{"formula": "amorphous GaZnO_x (Ga/Zn = 5/1)", "case": "O atom (bonded to 3 Ga; 3.75 Å from the defect) at an O vacancy holding one H (charge -1; as H on metal; the missing O was bonded to 2 Ga and 1 Zn; nearest metals Ga at 1.4 Å, Ga at 1.8 Å, Zn at 2.8 Å, Ga at 3.2 Å and Ga at 3.3 Å)", "xc": "LAK on r²SCAN geometries", "remark": "such values missed their lab check; a learned potential made the glass; metals trap two of the electrons", "oxygen-17 quadrupolar coupling C_Q [MHz]": 6.20}
{"formula": "amorphous In-Zn oxide (In:Zn = 2:1)", "case": "O atom (bonded to 2 In and 1 Zn; to 3 In and 1 Zn without the defect; 3.12 Å from the defect) at interstitial H (charge +1; as a hydroxyl; nearest metals In at 2.5 Å, In at 2.6 Å, Zn at 2.7 Å, In at 2.8 Å and Zn at 2.9 Å)", "xc": "LAK on r²SCAN geometries", "remark": "such values missed their lab check; a learned potential made the glass", "oxygen-17 quadrupolar coupling C_Q [MHz]": 2.45}
{"formula": "amorphous GaZnO_x (Ga/Zn = 1/1)", "case": "O atom (bonded to 2 Ga and 1 Zn; 2.94 Å from the defect) at an O vacancy with one H 2.4 Å away (charge -1; as H on metal; the missing O was bonded to 1 Ga and 2 Zn; the metals nearest to the vacant site are Ga at 1.4 Å, Zn at 1.6 Å, Zn at 1.7 Å, Ga at 3.3 Å and Ga at 3.4 Å)", "xc": "HSE06 on r²SCAN geometries", "remark": "such values missed their lab check; a learned potential made the glass; metals trap two of the electrons; the sign means little, as η is near 1", "oxygen-17 quadrupolar coupling C_Q [MHz]": -4.07}
{"formula": "amorphous InZnO_x (In/Zn = 5/1)", "case": "O atom (bonded to 3 In and 1 Zn; 2.94 Å from the defect) at interstitial H (charge +1; as a hydroxyl; nearest metals Zn at 2.3 Å, Zn at 2.3 Å, In at 2.5 Å, In at 2.6 Å and In at 2.7 Å)", "xc": "LAK on r²SCAN geometries", "remark": "such values missed their lab check; a learned potential made the glass; the sign means little, as η is near 1", "oxygen-17 quadrupolar coupling C_Q [MHz]": 2.61}
{"formula": "amorphous indium gallium zinc oxide with an atomic ratio of In:Ga:Zn = 3:2:1", "case": "O atom (bonded to 2 In and 1 Ga; 3.96 Å from the defect) at interstitial H (charge -1; as a hydroxyl; nearest metals Ga at 2.4 Å, In at 2.7 Å, Ga at 2.8 Å, Ga at 3.0 Å and Ga at 3.0 Å)", "xc": "LAK on r²SCAN geometries", "remark": "such values missed their lab check; a learned potential made the glass; metals trap two of the electrons, and in HSE06 such forms are almost never as stable as charge +1", "oxygen-17 quadrupolar coupling C_Q [MHz]": 4.77}
{"formula": "amorphous Ga2O3", "case": "O atom (bonded to 3 Ga; 3.53 Å from the defect) at interstitial H (charge -1; as H on metal; nearest metals Ga at 1.7 Å, Ga at 1.9 Å, Ga at 2.8 Å, Ga at 3.2 Å and Ga at 3.3 Å)", "xc": "DFT (r2SCAN)", "remark": "such values missed their lab check; a learned potential made the glass; usually not the lowest form at this charge", "oxygen-17 quadrupolar coupling C_Q [MHz]": 6.30, "asymmetry parameter η of the electric field gradient tensor": 0.25}
{"formula": "amorphous indium gallium zinc oxide with an atomic ratio of In:Ga:Zn = 1:4:1", "case": "O atom (bonded to 1 In, 1 Ga and 1 Zn at 1.83 to 2.06 Å), quenched structure 7, no defects", "xc": "DFT (r2SCAN)", "remark": "such values missed their lab check; a learned potential made the glass", "oxygen-17 quadrupolar coupling C_Q [MHz]": 4.98, "asymmetry parameter η of the electric field gradient tensor": 0.71}
{"formula": "amorphous InGaO_x (In/Ga = 3/1)", "case": "O atom (bonded to 4 In; 3.57 Å from the defect) at an O vacancy holding one H (charge +1; as H on metal; the missing O was bonded to 4 In; nearest metals In at 1.9 Å, In at 2.3 Å, In at 2.6 Å, In at 2.8 Å and In at 3.3 Å)", "xc": "DFT (r2SCAN)", "remark": "such values missed their lab check; a learned potential made the glass", "oxygen-17 quadrupolar coupling C_Q [MHz]": -2.71, "asymmetry parameter η of the electric field gradient tensor": 0.52}
{"formula": "amorphous indium gallium zinc oxide with an atomic ratio of In:Ga:Zn = 3:1:2", "case": "O atom (bonded to 3 In and 1 Ga; 1.85 Å from the defect) at interstitial H (charge -1; as a hydroxyl; nearest metals Ga at 2.4 Å, Ga at 2.5 Å, In at 2.6 Å, In at 2.7 Å and Zn at 3.2 Å)", "xc": "HSE06 on r²SCAN geometries", "remark": "such values missed their lab check; a learned potential made the glass; it may ionize in a larger cell; metals trap two of the electrons, and in HSE06 such forms are almost never as stable as charge +1", "oxygen-17 quadrupolar coupling C_Q [MHz]": 2.47}
{"formula": "amorphous indium gallium zinc oxide with an atomic ratio of In:Ga:Zn = 1:2:1", "case": "O atom (bonded to 2 Ga and 1 Zn; to 2 Ga and 2 Zn without the defect; 2.77 Å from the defect) at interstitial H (charge -1; as H on metal; nearest metals Ga at 1.6 Å, Zn at 2.2 Å, Zn at 2.6 Å, Ga at 3.1 Å and Ga at 3.2 Å)", "xc": "LAK on r²SCAN geometries", "remark": "such values missed their lab check; a learned potential made the glass; usually not the lowest form at this charge; includes a lasting rearrangement of the glass", "oxygen-17 quadrupolar coupling C_Q [MHz]": -4.21}
{"formula": "amorphous InGaO_x (In/Ga = 1/5)", "case": "O atom (bonded to 1 In and 2 Ga; 2.72 Å from the defect) at an O vacancy (charge 0; the missing O was bonded to 1 In and 2 Ga; nearest metals Ga at 1.6 Å, Ga at 2.1 Å, In at 2.2 Å, Ga at 3.0 Å and Ga at 3.3 Å)", "xc": "DFT (r2SCAN)", "remark": "such values missed their lab check; a learned potential made the glass", "oxygen-17 quadrupolar coupling C_Q [MHz]": -4.52, "asymmetry parameter η of the electric field gradient tensor": 0.77}
{"formula": "amorphous GaZnO_x (Ga/Zn = 1/5)", "case": "O atom (bonded to 1 Ga and 2 Zn; 3.71 Å from the defect) at interstitial H (charge +1; as a hydroxyl; nearest metals Zn at 2.4 Å, Zn at 2.5 Å, Zn at 2.6 Å, Zn at 2.8 Å and Zn at 2.8 Å)", "xc": "HSE06 on r²SCAN geometries", "remark": "such values missed their lab check; a learned potential made the glass", "oxygen-17 quadrupolar coupling C_Q [MHz]": 4.46}
{"formula": "amorphous In-Ga oxide (In:Ga = 1:2)", "case": "O atom (bonded to 1 In and 2 Ga; 2.89 Å from the defect) at an O vacancy (charge 0; the missing O was bonded to 2 Ga; nearest metals Ga at 1.6 Å, Ga at 1.7 Å, Ga at 2.6 Å, In at 3.3 Å and In at 3.5 Å)", "xc": "LAK on r²SCAN geometries", "remark": "such values missed their lab check; a learned potential made the glass", "oxygen-17 quadrupolar coupling C_Q [MHz]": 4.78}
{"formula": "amorphous indium gallium zinc oxide with an atomic ratio of In:Ga:Zn = 2:3:1", "case": "O atom (bonded to 1 In and 2 Ga at 1.84 to 2.08 Å), quenched structure 6, no defects", "xc": "HSE06 on r²SCAN geometries", "remark": "such values missed their lab check; a learned potential made the glass; the sign means little, as η is near 1", "oxygen-17 quadrupolar coupling C_Q [MHz]": 3.93}
{"formula": "amorphous InGaO_x (In/Ga = 1/1)", "case": "O atom (bonded to 2 In and 1 Ga; 3.12 Å from the defect) at an O vacancy (charge 0; the missing O was bonded to 1 In and 2 Ga; nearest metals Ga at 1.5 Å, Ga at 1.7 Å, In at 2.3 Å, In at 3.5 Å and In at 3.6 Å)", "xc": "LAK on r²SCAN geometries", "remark": "such values missed their lab check; a learned potential made the glass", "oxygen-17 quadrupolar coupling C_Q [MHz]": 2.95}
{"formula": "reduced-density amorphous InGaZnO4 (ρ = 5.24 g cm⁻³)", "case": "O atom (bonded to 1 In, 1 Ga and 1 Zn; 3.66 Å from the defect) at interstitial H (charge -1; as a hydroxyl; nearest metals Zn at 2.6 Å, In at 2.7 Å, Ga at 3.4 Å, Ga at 3.5 Å and Zn at 3.6 Å)", "xc": "LAK on r²SCAN geometries", "remark": "such values missed their lab check; a learned potential made the glass; metals trap two of the electrons, and in HSE06 such forms are almost never as stable as charge +1; includes a lasting rearrangement of the glass", "oxygen-17 quadrupolar coupling C_Q [MHz]": 2.14}
{"formula": "amorphous indium gallium zinc oxide with an atomic ratio of In:Ga:Zn = 2:1:2", "case": "O atom (bonded to 1 Ga and 3 Zn; 3.65 Å from the defect) at interstitial H (charge -1; as H on metal; nearest metals Zn at 1.6 Å, Ga at 1.8 Å, In at 2.8 Å, In at 3.1 Å and In at 3.3 Å)", "xc": "LAK on r²SCAN geometries", "remark": "such values missed their lab check; a learned potential made the glass; usually not the lowest form at this charge; the sign means little, as η is near 1", "oxygen-17 quadrupolar coupling C_Q [MHz]": 2.47}
{"formula": "amorphous indium gallium zinc oxide with an atomic ratio of In:Ga:Zn = 3:1:1", "case": "O atom (bonded to 2 In and 1 Ga; 3.57 Å from the defect) at interstitial H (charge +1; as a hydroxyl; nearest metals Zn at 2.2 Å, In at 2.4 Å, In at 2.6 Å, Ga at 2.6 Å and In at 2.9 Å)", "xc": "DFT (r2SCAN)", "remark": "such values missed their lab check; a learned potential made the glass", "oxygen-17 quadrupolar coupling C_Q [MHz]": 4.94, "asymmetry parameter η of the electric field gradient tensor": 0.49}
{"formula": "amorphous In-Ga-Zn oxide (In:Ga:Zn = 1:3:2)", "case": "O atom (bonded to 2 Ga and 2 Zn; 3.25 Å from the defect) at an O vacancy holding one H (charge -1; as H on metal; the missing O was bonded to 2 Ga and 2 Zn; nearest metals Ga at 1.8 Å, Zn at 2.2 Å, Ga at 2.4 Å, Zn at 3.3 Å and Ga at 3.6 Å)", "xc": "HSE06 on r²SCAN geometries", "remark": "such values missed their lab check; a learned potential made the glass; metals trap two of the electrons, and in HSE06 such forms are almost never as stable as charge +1", "oxygen-17 quadrupolar coupling C_Q [MHz]": 2.04}
{"formula": "amorphous GaZnO_x (Ga/Zn = 1/2)", "case": "O atom (bonded to 1 Ga and 2 Zn; 2.88 Å from the defect) at interstitial H (charge -1; as H on metal; nearest metals Zn at 1.6 Å, Zn at 1.7 Å, Ga at 2.5 Å, Zn at 2.9 Å and Zn at 2.9 Å)", "xc": "DFT (r2SCAN)", "remark": "such values missed their lab check; a learned potential made the glass; usually not the lowest form at this charge; includes a lasting rearrangement of the glass", "oxygen-17 quadrupolar coupling C_Q [MHz]": 4.67, "asymmetry parameter η of the electric field gradient tensor": 0.20}
{"formula": "amorphous indium gallium zinc oxide with an atomic ratio of In:Ga:Zn = 2:1:3", "case": "O atom (bonded to 1 In and 2 Zn; 2.63 Å from the defect) at interstitial H (charge +1; as a hydroxyl; nearest metals Ga at 2.2 Å, Zn at 2.4 Å, Zn at 2.6 Å, Ga at 2.9 Å and In at 2.9 Å)", "xc": "DFT (r2SCAN)", "remark": "such values missed their lab check; a learned potential made the glass", "oxygen-17 quadrupolar coupling C_Q [MHz]": 4.79, "asymmetry parameter η of the electric field gradient tensor": 0.67}
{"formula": "amorphous GaZnO_x (Ga/Zn = 2/1)", "case": "O atom (bonded to 3 Ga; 2.51 Å from the defect) at interstitial H (charge -1; as a hydroxyl; nearest metals Ga at 2.5 Å, Ga at 2.7 Å, Ga at 3.1 Å, Ga at 3.3 Å and Ga at 3.3 Å)", "xc": "DFT (r2SCAN)", "remark": "such values missed their lab check; a learned potential made the glass; metals trap two of the electrons; includes a lasting rearrangement of the glass", "oxygen-17 quadrupolar coupling C_Q [MHz]": 4.69, "asymmetry parameter η of the electric field gradient tensor": 0.80}
{"formula": "amorphous InZnO_x (In/Zn = 1/3)", "case": "O atom (bonded to 1 In and 3 Zn; 3.06 Å from the defect) at an O vacancy holding one H (charge -1; as H on metal; the missing O was bonded to 1 In and 3 Zn; nearest metals Zn at 1.5 Å, Zn at 1.9 Å, In at 2.2 Å, Zn at 2.7 Å and Zn at 2.9 Å)", "xc": "DFT (r2SCAN)", "remark": "such values missed their lab check; a learned potential made the glass; it may ionize in a larger cell; metals trap two of the electrons, and in HSE06 such forms are almost never as stable as charge +1", "oxygen-17 quadrupolar coupling C_Q [MHz]": -3.00, "asymmetry parameter η of the electric field gradient tensor": 0.35}
{"formula": "amorphous In-Zn oxide (In:Zn = 1:5)", "case": "O atom (bonded to 1 In and 3 Zn; 2.41 Å from the defect) at interstitial H (charge -1; as H on metal; nearest metals Zn at 1.6 Å, Zn at 1.6 Å, Zn at 2.6 Å, Zn at 2.7 Å and Zn at 2.9 Å)", "xc": "DFT (r2SCAN)", "remark": "such values missed their lab check; a learned potential made the glass; the structure isn't a minimum in HSE06; usually not the lowest form at this charge; includes a lasting rearrangement of the glass", "oxygen-17 quadrupolar coupling C_Q [MHz]": 5.63, "asymmetry parameter η of the electric field gradient tensor": 0.29}